DFT results

1. BaSr2In4 (Immm, no. 71): r2SCAN imaginary dielectric function ε_2 (interband only) at 0.5 eV 14, imaginary dielectric function ε_2 (interband only) at 0.75 eV 13, imaginary dielectric function ε_2 (interband only) at 1 eV 17, imaginary dielectric function ε_2 (interband only) at 1.25 eV 19, imaginary dielectric function ε_2 (interband only) at 1.5 eV 21, imaginary dielectric function ε_2 (interband only) at 2 eV 20
2. Zn4Al3 (C2/m, no. 12): r2SCAN imaginary dielectric function ε_2 (interband only) at 3 eV 9.6, imaginary dielectric function ε_2 (interband only) at 5 eV 1.7
3. ErSnGe (Cmcm, no. 63): r2SCAN imaginary dielectric function ε_2 (interband only) at 3 eV 17, imaginary dielectric function ε_2 (interband only) at 5 eV 9.3
4. PdIn (Cmcm, no. 63): r2SCAN imaginary dielectric function ε_2 (interband only) at 0.5 eV 35, imaginary dielectric function ε_2 (interband only) at 0.75 eV 35, imaginary dielectric function ε_2 (interband only) at 1 eV 23, imaginary dielectric function ε_2 (interband only) at 1.25 eV 17, imaginary dielectric function ε_2 (interband only) at 1.5 eV 12, imaginary dielectric function ε_2 (interband only) at 2 eV 5.9
5. Y2PdPt3In2 (P3m1, no. 156): r2SCAN imaginary dielectric function ε_2 (interband only) at 3 eV 9.5, imaginary dielectric function ε_2 (interband only) at 5 eV 8.7
6. FeCoRh2 (P4/mmm, no. 123): r2SCAN imaginary dielectric function ε_2 (interband only) at 3 eV 22, imaginary dielectric function ε_2 (interband only) at 5 eV 5.7
7. Ag2AuAsSe4 (I-4, no. 82): r2SCAN+rVV10 imaginary dielectric function ε_2 (interband only) at 0.5 eV 9.3, imaginary dielectric function ε_2 (interband only) at 0.75 eV 17, imaginary dielectric function ε_2 (interband only) at 1 eV 17, imaginary dielectric function ε_2 (interband only) at 1.25 eV 8.5, imaginary dielectric function ε_2 (interband only) at 1.5 eV 5.0, imaginary dielectric function ε_2 (interband only) at 2 eV 3.9
8. TiSiTe (P4/nmm, no. 129): r2SCAN+rVV10 imaginary dielectric function ε_2 (interband only) at 3 eV 15, imaginary dielectric function ε_2 (interband only) at 5 eV 12
9. MgHfCoRh (F-43m): r2SCAN imaginary dielectric function ε_2 (interband only) at 0.5 eV 40, imaginary dielectric function ε_2 (interband only) at 0.75 eV 29, imaginary dielectric function ε_2 (interband only) at 1 eV 22, imaginary dielectric function ε_2 (interband only) at 1.25 eV 21, imaginary dielectric function ε_2 (interband only) at 1.5 eV 22, imaginary dielectric function ε_2 (interband only) at 2 eV 20
10. K3Ag2F7 (Ccce, no. 68): r2SCAN imaginary dielectric function ε_2 (interband only) at 0.5 eV 9.7, imaginary dielectric function ε_2 (interband only) at 0.75 eV 12, imaginary dielectric function ε_2 (interband only) at 1 eV 9.6, imaginary dielectric function ε_2 (interband only) at 1.25 eV 2.8, imaginary dielectric function ε_2 (interband only) at 1.5 eV 0.91, imaginary dielectric function ε_2 (interband only) at 2 eV 0.37
11. ScNiIr2B (P4/mmm, no. 123): r2SCAN imaginary dielectric function ε_2 (interband only) at 3 eV 17, imaginary dielectric function ε_2 (interband only) at 5 eV 11
12. Zr6IrAu (I4/mmm, no. 139): r2SCAN imaginary dielectric function ε_2 (interband only) at 3 eV 13, imaginary dielectric function ε_2 (interband only) at 5 eV 9.1
13. FeCoNiAl (F-43m, no. 216): r2SCAN imaginary dielectric function ε_2 (interband only) at 3 eV 12, imaginary dielectric function ε_2 (interband only) at 5 eV 6.0
14. LaPtAgAl5 (Imm2, no. 44): r2SCAN imaginary dielectric function ε_2 (interband only) at 0.5 eV 44, imaginary dielectric function ε_2 (interband only) at 0.75 eV 25, imaginary dielectric function ε_2 (interband only) at 1 eV 26, imaginary dielectric function ε_2 (interband only) at 1.25 eV 25, imaginary dielectric function ε_2 (interband only) at 1.5 eV 28, imaginary dielectric function ε_2 (interband only) at 2 eV 29
15. La2IrZnIn (P21/m): r2SCAN imaginary dielectric function ε_2 (interband only) at 0.5 eV 64, imaginary dielectric function ε_2 (interband only) at 0.75 eV 59, imaginary dielectric function ε_2 (interband only) at 1 eV 38, imaginary dielectric function ε_2 (interband only) at 1.25 eV 30, imaginary dielectric function ε_2 (interband only) at 1.5 eV 22, imaginary dielectric function ε_2 (interband only) at 2 eV 20
16. Mg3In (I4/mmm, no. 139): r2SCAN imaginary dielectric function ε_2 (interband only) at 3 eV 4.7, imaginary dielectric function ε_2 (interband only) at 5 eV 0.96
17. Mg4Ag3Au2 (C2/m): r2SCAN imaginary dielectric function ε_2 (interband only) at 0.5 eV 79, imaginary dielectric function ε_2 (interband only) at 0.75 eV 43, imaginary dielectric function ε_2 (interband only) at 1 eV 25, imaginary dielectric function ε_2 (interband only) at 1.25 eV 15, imaginary dielectric function ε_2 (interband only) at 1.5 eV 9.7, imaginary dielectric function ε_2 (interband only) at 2 eV 12
18. Ba3PtAs4 (Immm, no. 71): r2SCAN+rVV10 imaginary dielectric function ε_2 (interband only) at 0.5 eV 7.7, imaginary dielectric function ε_2 (interband only) at 0.75 eV 4.2, imaginary dielectric function ε_2 (interband only) at 1 eV 4.8, imaginary dielectric function ε_2 (interband only) at 1.25 eV 5.6, imaginary dielectric function ε_2 (interband only) at 1.5 eV 7.1, imaginary dielectric function ε_2 (interband only) at 2 eV 7.9
19. BaSrB12 (Fm-3m, no. 225): r2SCAN imaginary dielectric function ε_2 (interband only) at 0.5 eV 0.00, imaginary dielectric function ε_2 (interband only) at 0.75 eV 0.01, imaginary dielectric function ε_2 (interband only) at 1 eV 0.02, imaginary dielectric function ε_2 (interband only) at 1.25 eV 0.03, imaginary dielectric function ε_2 (interband only) at 1.5 eV 0.06, imaginary dielectric function ε_2 (interband only) at 2 eV 1.0
20. Sc2FeAgC (P4/mmm, no. 123): r2SCAN imaginary dielectric function ε_2 (interband only) at 3 eV 8.8, imaginary dielectric function ε_2 (interband only) at 5 eV 6.4
21. VZn (P4/mmm, no. 123): r2SCAN imaginary dielectric function ε_2 (interband only) at 0.5 eV 38, imaginary dielectric function ε_2 (interband only) at 0.75 eV 22, imaginary dielectric function ε_2 (interband only) at 1 eV 15, imaginary dielectric function ε_2 (interband only) at 1.25 eV 13, imaginary dielectric function ε_2 (interband only) at 1.5 eV 11, imaginary dielectric function ε_2 (interband only) at 2 eV 19
22. Ta2CSe2 (R-3m, no. 166): r2SCAN+rVV10 imaginary dielectric function ε_2 (interband only) at 0.5 eV 43, imaginary dielectric function ε_2 (interband only) at 0.75 eV 41, imaginary dielectric function ε_2 (interband only) at 1 eV 27, imaginary dielectric function ε_2 (interband only) at 1.25 eV 12, imaginary dielectric function ε_2 (interband only) at 1.5 eV 7.3, imaginary dielectric function ε_2 (interband only) at 2 eV 7.6
23. Ag5Au6Ga (Immm): r2SCAN imaginary dielectric function ε_2 (interband only) at 0.5 eV 87, imaginary dielectric function ε_2 (interband only) at 0.75 eV 34, imaginary dielectric function ε_2 (interband only) at 1 eV 20, imaginary dielectric function ε_2 (interband only) at 1.25 eV 11, imaginary dielectric function ε_2 (interband only) at 1.5 eV 7.1, imaginary dielectric function ε_2 (interband only) at 2 eV 4.4
24. La3ZnIn2 (P4/mmm, no. 123): r2SCAN imaginary dielectric function ε_2 (interband only) at 3 eV 10, imaginary dielectric function ε_2 (interband only) at 5 eV 6.0